We ran DFT (PBE) on Ir₄InLiO₈ (space group F4̄3m) (+2% (001) biaxial strain, out-of-plane dimension fixed) (remark: doubtful) and found that its total energy per atom referenced to zero strain is 7.638 meV per atom.

When W₂Se₃Te (space group P3m1) (ε_[11̄00] = +2.4%, uniaxial) is calculated with rev-vdW-DF2, the total energy per atom referenced to zero strain is 6.152 meV per atom and the uniaxial stress (+ tensile, − compressive) is 3.760 GPa.

We ran DFT (r2SCAN) on In₂PSb (space group R3m) (shear strain of +4.5% between the [11̄00] and [112̄0] directions) and found that its total energy per atom referenced to zero strain is 4.972 meV per atom and its tangential stress is 1.207 GPa.

We ran PET-OMAD-S (machine-learned potential) on orthorhombic nickel germanide (biaxially strained by -0.75% in the (001) plane) and found that its total energy per atom referenced to zero strain is 0.911 meV per atom and its avg. in-plane stress (+ = tension) is -1.470 GPa.